Computed values

- β-Ga2O3 (space group C2/m), Fe on Ga's site, octahedral Ga site, charge +2, 3 unpaired electrons, no free-carrier scattering, 1e20 defects/cm³: HSE06 (partly with r2SCAN force constants) + T-matrix and Boltzmann transport (remark: the same calculation in r2SCAN missed its lab check on dopants that give free carriers; the defect's scattering is probably a little low; leaves out scattering by the defect's spin or reorientation; the change in the bonds probably reaches beyond the atoms calculated) mean phonon-defect scattering rate τ⁻¹ at 1.5 THz from the force-constant perturbation V_K alone 2.7 ns⁻¹, mean phonon-defect scattering rate τ⁻¹ at 2 THz from the force-constant perturbation V_K alone 10 ns⁻¹, mean phonon-defect scattering rate τ⁻¹ at 3 THz from the force-constant perturbation V_K alone 38 ns⁻¹, mean phonon-defect scattering rate τ⁻¹ at 4 THz from the force-constant perturbation V_K alone 63 ns⁻¹, mean phonon-defect scattering rate τ⁻¹ at 6 THz from the force-constant perturbation V_K alone 76 ns⁻¹
- C (space group Fd-3m), interstitial W, neutral, 1e20 defects/cm³: r2SCAN + T-matrix and Boltzmann transport (remark: this method missed its lab check) mean phonon-defect scattering rate τ⁻¹ at 4 THz from the force-constant perturbation V_K alone 0.41 ns⁻¹, mean phonon-defect scattering rate τ⁻¹ at 6 THz from the force-constant perturbation V_K alone 2.1 ns⁻¹, mean phonon-defect scattering rate τ⁻¹ at 8 THz from the force-constant perturbation V_K alone 7.0 ns⁻¹, mean phonon-defect scattering rate τ⁻¹ at 12 THz from the force-constant perturbation V_K alone 48 ns⁻¹, mean phonon-defect scattering rate τ⁻¹ at 16 THz from the force-constant perturbation V_K alone 210 ns⁻¹, mean phonon-defect scattering rate τ⁻¹ at 24 THz from the force-constant perturbation V_K alone 170 ns⁻¹